Computed values

PBE0-D3(BJ)/SMD//B3LYP-D4 gives aqueous H2O2/F⁻ oxidation of the Si-Ge bond in a Si(GeH3)2(OH)-GeH3 cluster representing SiGe (3 additional explicit solvent waters, etchant standard state 1 mol/L, etchant pieces together from the start, non-lowest alternative, multistep oxidation) (remark: this method missed its lab check; rough, as a constrained structure stands in for a saddle; ωB97M-V's barriers for Ge and SiGe are far above those from measured etch rates) a maximum Gibbs energy rise from the reactants or any minimum to a later transition state at 25 °C of 82.3 kJ/mol. r2SCAN molecular dynamics gives one impact of a neutral 50 eV Ne atom on fluorinated (-111) facet of m-HfO2 carrying 18.3 F per nm² (normal incidence, impact parameters 1.14 Å to F (1.0 Å above the surface) and 1.30 Å to Hf (0.5 Å below), slab at 0 K, depth measured from the topmost host atom, positive inward) (remark: one trajectory, not a mean) a distance from the impinging particle to its closest neighbor after 20.3 fs of simulation time of 1.65 Å, a distance from the impinging particle to its closest neighbor after 24.2 fs of simulation time of 1.57 Å, a distance from the impinging particle to its closest neighbor after 27.7 fs of simulation time of 1.29 Å, a distance from the impinging particle to its closest neighbor after 57.9 fs of simulation time of 1.72 Å, a distance from the impinging particle to its closest neighbor after 155.1 fs of simulation time of 1.84 Å and a distance from the impinging particle to its closest neighbor after 286.7 fs of simulation time of 2.22 Å. r2SCAN gives an O atom (bonded to 3 Ga; 3.58 Å from the defect) at interstitial H (charge +1; as a hydroxyl; nearest metals Ga at 2.5 Å, Ga at 2.6 Å, Ga at 3.1 Å, Ga at 3.4 Å and Ga at 3.5 Å) in amorphous Ga-Zn oxide (Ga:Zn = 5:1) (remark: such values missed their lab check; a learned potential made the glass) a NQCC C_Q for ¹⁷O of 3.59 MHz and an asymmetry parameter η of the electric field gradient tensor of 0.47. r2SCAN on r2SCAN+rVV10 geometries gives reacted HI (split into I (on Ta) and H (on Ta)) on bare cubic TaN(100), distorted (coverage 0.65 per nm²) (remark: the thin slab distorts; the surface is metastable, as it has a lower form; other products may be lower) a work function Φ of the adsorbate/substrate system of 3.84 eV.